Calculated properties

Calculations on the monoclinic In2GaP2Sb(010) surface in Cm (6.3 Å thin film) with r2SCAN+SOC yield an electron affinity of 4.51 eV.
With HISS, we obtain for the rhombohedral Ga2Al2N3P(11-20) surface in R3m (6.5 Å thin film) a calculated smallest direct gap of 2.417 eV.
With LDA, we obtain for tetragonal Rb2PdH4 in I4/mmm a calculated widest gap near the Fermi level of 2.388 eV and a calculated gap between filled and empty levels of 2.388 eV.
Calculations on monoclinic PdNiSi2 in P2_1/m with LDA yield an energy of formation of -0.59 eV per atom.